Simulation summary

Crystal & Space group & Theory & Result \\
\hline
Ga$_{3}$N$_{2}$O$_{2}$F$_{11}$ & P$\bar{1}$ & r²SCAN+rVV10 & average volume per atom 12 Å³ per atom \\
MnPd$_{4}$ & I4/m & r2SCAN meta-GGA & net magnetic moment μ 0.0 μ_B/atom \\
TaBi$_{7}$H$_{2}$ & C2/m & r²SCAN, intrinsic part, bands filled at 300 K & intrinsic spin Hall conductivity calculated with r²SCAN 567 ħ/e S/cm; unconventional spin Hall conductivity (r²SCAN, spin polarisation along the spin flow) 299 ħ/e S/cm \\
CaCo$_{2}$Ni$_{2}$ & I4/mmm & r2SCAN meta-GGA & theoretical density 6.22 g cm⁻³; energy above the lowest-energy combination of other phases 238 meV/atom; cohesive energy 3.99 eV atom⁻¹; DOS at the Fermi level 0.91 per eV per atom \\